Calculated properties

Hf2RhNiCu2Al2 (space group P-4m2)
functional: HSE
theoretical band gap: 0.0 eV